SiO2/4H-SiC (polar faces), O atom (bonded to 1 Si at 1.59 Å and 1 Sb at 1.94 Å with an angle of 142°; bonded to the added Sb; 4.8 Å into the amorphous SiO2 from the interface at the Si face (0001) of 4H-SiC) at a Si dangling bond (backed by three O) with Sb in place of the Si (charge 0; 4.8 Å into the amorphous SiO2 from the interface at the Si face (0001) of 4H-SiC) in a stack / PBEsol ΔSCF on HSE06 geometries (remark: atoms' shifts narrowly missed their lab check; one small model of the interface) / core-level O 1s binding-energy shift (relative to the mean line inside the amorphous SiO2 without the defect) -1.19 eV / initial-state part of the O 1s shift (relative to the mean line inside the amorphous SiO2 without the defect) -0.55 eV / final-state (screening) part of the O 1s shift (relative to the mean line inside the amorphous SiO2 without the defect) -0.64 eV
SiO2 on InGaZnO4 (both amorphous, model 2), O atom (bonded to 2 Si at 1.61 to 1.62 Å with an angle of 138°; 3.1 Å from the defect's centre; 2.3 Å into the amorphous SiO2 from the interface) at an O vacancy with added F (charge +1; 0.5 Å into the amorphous SiO2 from the interface) in a stack / PBEsol ΔSCF on HSE06 geometries (remark: atoms' shifts narrowly missed their lab check; one small model of the interface; includes a wider rearrangement of the stack) / core-level O 1s binding-energy shift (relative to the same atom without the defect) -0.42 eV / initial-state part of the O 1s shift (relative to the same atom without the defect) -0.93 eV / final-state (screening) part of the O 1s shift (relative to the same atom without the defect) 0.51 eV
amorphous In-Ga-O with In:Ga = 1:5, O atom (neighbours Ga at 1.82 Å (which has 4 O), Ga at 1.86 Å (4 O), In at 2.23 Å (6 O)), defect-free, melt-quenched sample 3 / LAK ΔSCF on r²SCAN geometries (remark: not checked against measurements; a learned potential made the glass) / core-level O 1s binding-energy shift (relative to its element's mean in the defect-free film) 0.12 eV
hydroxylated monoclinic HfO2(-111), with 2.3 terminal OH and 2.3 bridging OH per nm², O atom (in AlClHO; bonded to H and Al, and to Hf of the surface) of the adsorbed product of the step O-AlMeCl* + H2O → O-AlCl(OH)* + CH4 (earlier: AlMe2Cl monomer binds at O-H and loses Me as CH4), coverage 0.76 per nm² / HSE06 ΔSCF on r²SCAN+rVV10 geometries (remark: not checked against measurements; the product may have lower forms) / core-level O 1s binding-energy shift (relative to O bonded to 2 H in gaseous H2O) -2.30 eV
amorphous Ga-Zn oxide (Ga:Zn = 1:2), O atom (of a hydroxyl; neighbours Zn at 2.06 Å (which has 4 O), Zn at 2.08 Å (4 O), Zn at 2.08 Å (4 O); H at 0.968 Å; 0.97 Å from the defect) at interstitial H (charge -1; as a hydroxyl; nearest metals Zn at 2.4 Å, Zn at 2.6 Å, Zn at 2.6 Å, Zn at 2.6 Å and Zn at 2.7 Å) / r²SCAN ΔSCF (remark: a learned potential made the glass; metals trap two of the electrons, and in HSE06 such forms are almost never as stable as charge +1; includes a lasting rearrangement of the glass; without the cell's charged background, about 0.2 eV higher per unit of positive charge) / core-level O 1s binding-energy shift (relative to its element's mean in the defect-free film) 0.98 eV
In-Ga-Zn oxide (amorphous, 1:2:1 metal atomic ratio), O atom (neighbours Ga at 1.89 Å (which has 4 O), Ga at 1.94 Å (5 O), Ga at 1.95 Å (4 O); 3.29 Å from the defect) at an O vacancy (charge +2; the missing O was bonded to 1 In and 2 Ga; nearest metals Ga at 2.1 Å, Ga at 2.3 Å, In at 3.2 Å, In at 3.4 Å and Ga at 3.5 Å) / r²SCAN ΔSCF (remark: not checked against measurements; a learned potential made the glass; the structure isn't a minimum in HSE06; includes a lasting rearrangement of the glass; without the cell's charged background, about 0.2 eV higher per unit of positive charge) / core-level O 1s binding-energy shift (relative to its element's mean in the defect-free film) 0.85 eV
In-Ga-Zn oxide (amorphous, 5:1:6 metal atomic ratio), O atom (neighbours Zn at 1.96 Å (which has 5 O), Zn at 1.98 Å (3 O), Zn at 1.99 Å (5 O), Zn at 2.30 Å (5 O), Zn at 2.44 Å (5 O); 3.79 Å from the defect) at an O vacancy holding one H (charge -1; as H on metal; the missing O was bonded to 2 In and 2 Zn; nearest metals Zn at 2.0 Å, In at 2.0 Å, Zn at 2.2 Å, In at 2.4 Å and Zn at 3.1 Å) / LAK ΔSCF on r²SCAN geometries (remark: not checked against measurements; a learned potential made the glass; it may ionize in a larger cell; metals trap two of the electrons, and in HSE06 such forms are almost never as stable as charge +1; without the cell's charged background, about 0.2 eV higher per unit of positive charge) / core-level O 1s binding-energy shift (relative to its element's mean in the defect-free film) -1.14 eV
Al2O3 on InGa3Zn2O8 (both amorphous), O atom (bonded to 1 H at 0.97 Å, 1 Al at 1.81 Å, 1 Ga at 2.13 Å and 1 Zn at 2.22 Å; bonded to the added H; 0.3 Å into the amorphous InGa3Zn2O8 from the interface) at interstitial H (charge +1; 0.9 Å into the amorphous InGa3Zn2O8 from the interface) in a stack / HSE06 ΔSCF (remark: atoms' shifts narrowly missed their lab check; one small model of the interface) / core-level O 1s binding-energy shift (relative to the same atom without the defect) 2.20 eV
(101)-oriented α-cristobalite SiO2 with a single-silanol surface concentration of 4.9 × 10¹⁴ cm⁻², O atom (in Cl2HO3Si; bonded to 2 O) of the adsorbed product of the step O-SiHCl2* + O3 → O-SiCl2(OOOH)* (earlier: SiHCl3 binds at O-H and loses Cl as HCl), adsorbed at a surface density of 0.61 × 10¹⁴ per cm² / HSE06 ΔSCF on r²SCAN+rVV10 geometries (remark: not checked against measurements; the product may have lower forms; less sure, as electrons probably drifted into a level that the hole pulls down) / core-level O 1s binding-energy shift (relative to O bonded to 2 O in gaseous O3) -6.24 eV
In-Ga-Zn oxide (amorphous, 10:1:1 metal atomic ratio), O atom (neighbours Zn at 2.02 Å (which has 4 O), In at 2.05 Å (5 O), In at 2.12 Å (6 O)), defect-free, melt-quenched sample 6 / HSE06 ΔSCF on r²SCAN geometries (remark: not checked against measurements; a learned potential made the glass) / core-level O 1s binding-energy shift (relative to its element's mean in the defect-free film) -0.08 eV
clean GaAs(110), O atom (bonded to C, and to Ga of the surface) of intact adsorbed HCOOH, adsorbed at a surface density of 0.74 × 10¹⁴ per cm² / HSE06 ΔSCF on r²SCAN+rVV10 geometries (remark: not checked against measurements; less sure, as electrons probably drifted into a level that the hole pulls down) / core-level O 1s binding-energy shift (relative to O bonded to C in gaseous HCOOH) -0.91 eV
β-Ga2O3 (C2/m), In-Sn pair (In_{Ga}–Sn_{Ga}), charge +1, on the Ga site with 6 O at 1.94 to 2.07 Å, atom: O with 2 Ga at 1.89 to 2.12 Å, 1 Sn at 2.10 Å and 1 In at 2.19 Å, 2.1 Å from the defect / HSE06 ΔSCF on r²SCAN geometries (remark: such values missed their lab check) / core-level O 1s binding-energy shift (relative to the same site in the perfect crystal) 0.65 eV / core-level O 1s binding-energy shift (relative to the mean over O's sites in the perfect crystal) 0.75 eV